Computed values

| compound | space group | functional | result |
|---|---|---|---|
| CrNi12Sb3 | P4/mmm | r2SCAN | resistivity times mean free path along worst axis 30.6 ×10⁻¹⁶ Ω m²; spin polarisation of current 30 % |
| LiCmTiO4 | P4/nmm | r2SCAN shifted to the HSE06 gap | onset of direct absorption at 1 per μm 3.71 eV; computed onset above band gap 0.37 eV; onset of direct absorption at 10 per μm 4.94 eV; direct absorption at 589 nm 0.00 per μm; efficiency of an ideal solar cell 0.5 μm thick by direct absorption 0.9 % |